First-principles data

Task: estimate the DFT-r2SCAN result for amorphous In_1Sn_1Zn_1O_x (remark: a learned potential made the glass; not checked against measurements).
Answer: fraction of Zn atoms with coordination number 3 3 %, fraction of Zn atoms with coordination number 4 61 %, fraction of Zn atoms with coordination number 5 33 % and fraction of Zn atoms with coordination number 6 2 %

Task: estimate the r2SCAN + T-matrix and Boltzmann transport result for a Cr-for-B substitution (Cr_B) in c-boron arsenide (q = +1, S = 2/2, without phonon–carrier scattering, n_def = 1×10²⁰ cm⁻³) (remark: this method missed its lab check on dopants that give free carriers; leaves out scattering by the defect's spin or reorientation).
Answer: mean phonon-defect scattering rate at 1.5 THz (force-constant perturbation only) 0.75 ns⁻¹, mean phonon-defect scattering rate at 2 THz (force-constant perturbation only) 2.8 ns⁻¹, mean phonon-defect scattering rate at 3 THz (force-constant perturbation only) 43 ns⁻¹, mean phonon-defect scattering rate at 4 THz (force-constant perturbation only) 150 ns⁻¹, mean phonon-defect scattering rate at 6 THz (force-constant perturbation only) 73 ns⁻¹ and mean phonon-defect scattering rate at 8 THz (force-constant perturbation only) 51 ns⁻¹

Task: estimate the ωB97X-D3(BJ) result for the gas-phase reaction Hf(CH3O)(MeCp)2(CH3) + B(OH)(OSiH3)2 → Hf(OB(OSiH3)2)(MeCp)2(CH3) + CH3OH (second reactant: a molecular model of boron's hydroxyl; surface modeled: silica).
Answer: S(TS) − S(separated reactants) at 298 K and 1 bar on the singlet spin surface -216.5 J/(mol K) and zero-point energy correction to the activation enthalpy from separated reactants (singlet pathway) -1.8 kJ mol⁻¹

Task: estimate the transition-state theory on PBE0-D3(BJ) result for the gas-phase reaction Co(Me-amd)3 + H2O → Co(OH)(Me-amd)2 + HMe-amd (Me-amd: N,N'-dimethylacetamidinato) (remark: not checked against measurements; the saddle lies below the separated products; the products need a change of spin; the barrier from the reactants' complex may be much higher).
Answer: log10 of the rate per molecule in s⁻¹ at a co-reactant partial pressure of 100 Pa and 200 °C -3.3, log10 of the rate per molecule in s⁻¹ at a co-reactant partial pressure of 100 Pa and 300 °C -2.3 and log10 of the rate per molecule in s⁻¹ at a co-reactant partial pressure of 100 Pa and 400 °C -1.6

Task: estimate the ωB97M-V//ωB97X-D3(BJ) result for the gas-phase dissociation C2F5Cl⁻ (much stretched) → CF2Cl⁻ + CF3 (parent molecule: chloropentafluoroethane) (remark: not checked against measurements).
Answer: fragmentation energy at 0 K 2.54 eV

Q: What does DFT-r2SCAN give for a Bi-for-Ga substitution (Bi_Ga) in wurtzite gallium(III) nitride (P63mc, #186)?
A: The Q_Bader(Bi), q = +2 is 1.94 e, the Q_Bader(Bi), q = +1 is 1.68 e and the Q_Bader(Bi), q = 0 is 1.50 e.

Q: What does r2SCAN+rVV10 give for Hf0.5Zr0.5O2 (polar orthorhombic Pca2₁) doped with Ca on 6.25% of the cation sublattice and charge-balanced by vacancies on 3.12% of O sites (σ = 0, single SQS configuration, Hf15Zr15Ca2O62)?
A: The average AIM (Bader) charge of Ca is 1.58 e, the average AIM (Bader) charge of Hf is 2.72 e, the average AIM (Bader) charge of Zr is 2.68 e and the average AIM (Bader) charge of O is -1.36 e.

Task: estimate the r2SCAN-D4//ωB97X-D3(BJ) result for the gas-phase dissociative electron attachment e⁻ + SiH3(iBu) → SiH2(iBu) + H⁻ (remark: not checked against measurements).
Answer: thermochemical threshold Eth(0 K) 3.04 eV